## InGa$_3$Se$_4$ (P3m1)
PBE+D3(BJ) results
cell volume per atom: 25.6 A^3/atom

## Hf$_5$SiN$_8$ (I$\bar{4}$), at 4 GPa
GGA-PBE results
cell parameter a: 7.358 angstrom
unit-cell parameter c: 6.579 angstrom
mass per unit volume: 9.627 g cm⁻³
average nearest-neighbor distance: 1.930 angstrom
minimum distance from N to its nearest neighbors: 1.790 angstrom
longest N–X distance (X = first-shell neighbor): 2.144 angstrom

## ScCu (Pm$\bar{3}$m), on the lattice of ScAg
GGA-PBE results
electronic density of states near the Fermi level (within about 0.2 eV): 0.826 states/eV per atom
⟨v$_F$⟩: 4.271 10⁵ m/s
Hill-averaged shear modulus G$_H$: 26.39 GPa
Young's modulus E in the Hill approximation: 65.27 GPa
elastic tensor component C$_{11}$: 72.68 GPa
elastic tensor component C$_{12}$: 25.60 GPa

## GaAlO$_3$ (R$\bar{3}$), at 8 GPa
GGA-PBE results
cell parameter a: 4.882 angstrom
unit-cell parameter c: 13.23 angstrom
mass per unit volume: 5.279 g cm⁻³
average nearest-neighbor distance: 1.878 angstrom
minimum distance from Ga to its nearest neighbors: 1.915 angstrom
longest Ga–X distance (X = first-shell neighbor): 2.102 angstrom

## Ba$_2$SrTi$_3$O$_9$ (Cmmm), at 12 GPa
r²SCAN results
cell parameter a: 5.511 angstrom
lattice parameter b: 16.52 angstrom
unit-cell parameter c: 3.893 angstrom
mass per unit volume: 6.091 g cm⁻³
average nearest-neighbor distance: 2.102 angstrom
minimum distance from Ti to its nearest neighbors: 1.935 angstrom

## SnSe (tin selenide), ultrathin sheet
LDA results
average two-dimensional elastic modulus E$_{2D}$: 40.77 N/m

## CaYb (Pmmn), -2.25% uniaxial strain along [100]
GGA-PBEsol results
remark: doubtful
electronic density of states near the Fermi level (within about 0.2 eV): 1.025 states/eV per atom
strain energy: 1.427 meV atom⁻¹

## In2Ga2N3As (Pm), +1.5% uniaxial strain along [100], other dimensions held
HSE results
remark: doubtful: the step to a band edge, which was taken from another method's bands, may not hold here
computed E$_{gap}$: 0.00 eV

## BaPbSn$_2$O$_6$ (P4/mmm)
r²SCAN results
remark: doubtful
orientationally averaged effective hole mass (harmonic average): 1.446 m_e

## SiGe (Cm), -0.8% biaxial strain in the (010) plane
GFN1-xTB (tight binding) results
cell volume per atom: 22.9 A^3/atom

## LaSb2FeO6 (R3)
PET-OMat-S (machine-learned potential) results
remark: doubtful: it relaxed to a cell whose proportions differ from the given one's by over 8%
B$_0$: 61 GPa

## BaSrHf2Au4Bi4 (#160)
GGA-PBEsol results
mass per unit volume: 10.86 g cm⁻³
average nearest-neighbor distance: 2.893 angstrom
cell parameter a: 4.675 angstrom
unit-cell parameter c: 53.44 angstrom
Au-site bond distance averaged over the first neighbor shell: 2.903 angstrom

## MgY$_4$ScRh$_2$ (R$\bar{3}$m)
GGA-PBE results
cell volume per atom: 23.4 A^3/atom

## Pb5Ge11 (P3m1)
PET-OMat-S (machine-learned potential) results
lowest ω$_{opt}$(Γ) (< 0 if imaginary): 18.09 1/cm

## galena (lead sulfide) (Fm$\bar{3}$m)
GGA-PBEsol results
Hill-averaged shear modulus G$_H$: 33.19 GPa
Young's modulus E in the Hill approximation: 84.15 GPa
elastic tensor component C$_{11}$: 149.4 GPa
elastic tensor component C$_{12}$: 15.79 GPa
elastic tensor component C$_{44}$: 19.93 GPa
measured: shear modulus 32.6 GPa (galena), Young's modulus 70.2 GPa (300 K, from measured sound speeds, ultrasonic pulse-echo), C11 127 GPa (galena, single crystal, 298 K), C12 28.9 GPa (galena, 298 K), C44 24.8 GPa (300 K)

## Sc2ZrAs2Se2 (Pmmm)
PET-OMAD-S (machine-learned potential) results
remark: without LO-TO splitting
maximum zone-center phonon frequency (no LO-TO splitting): 273 1/cm